Crystal & Space group & Theory & Result \\
\hline
CaBi2NbO8 & Cmmm & r2SCAN meta-GGA & O 2p electron count per atom (filled states) 5.0; O 2p-band center vs. EF (occupied states) -3.45 eV \\
SrYb(OH)2Br2 & P3m1 & r2SCAN meta-GGA & H 1s electron count per atom (filled states) 0.3; H 1s-band center vs. VBM (occupied states) -9.47 eV; Br 4p electron count per atom (filled states) 5.5; Br 4p-band center vs. VBM (occupied states) -5.81 eV \\